- YScN$_{2}$ in Pmmn, no. 59, (001) biaxial strain, ε = +0.75%: r²SCAN lattice parameter along the a axis 3.343 Å, b lattice parameter 4.771 Å, length of lattice vector c 6.640 Å, density 5.077 g/cm³, nearest-neighbor distance averaged over all atoms 2.314 Å, minimum first-shell distance around Sc 2.274 Å